Calculated properties

Compound  Space group  Functional  θD^el [K]
In₃PAsSb  Cm  GGA-PBEsol  230.1